Computed values

B3LYP-D4/C-PCM with no outer waters run on [CoCl4(H2O)2]⁻(aq), S = 0 state in an octahedral environment (remark: a closed shell was kept, though an open one is lower; a structure keeps a stray imaginary mode) finished: shortest Co–Cl bond length = 2.249 Å, longest Co–Cl bond distance = 2.292 Å, length of the Co–O(aqua) bond = 2.002 Å